Simulation summary

crystal & space group & theory & ε$_2$ at 0.5 eV excluding the intraband (Drude) term & ε$_2$ at 0.75 eV excluding the intraband (Drude) term & ε$_2$ at 1 eV excluding the intraband (Drude) term & ε$_2$ at 1.25 eV excluding the intraband (Drude) term & ε$_2$ at 1.5 eV excluding the intraband (Drude) term & ε$_2$ at 2 eV excluding the intraband (Drude) term \\
\hline
ScAg$_4$In & F$\bar{4}$3m & r²SCAN & 31 & 45 & 104 & 77 & 58 & 22 \\